First-principles data

| Crystal | Symmetry | Method | Elastic constant C11 [GPa] | Elastic constant C12 [GPa] | Elastic constant C13 [GPa] | Elastic constant C33 [GPa] | Elastic constant C44 [GPa] | Elastic constant C66 [GPa] |
|---|---|---|---|---|---|---|---|---|
| AlO6PtTa | P4_2nm | DFT-r2SCAN | 318 | 236 | 167 | 465 | 115 | 231 |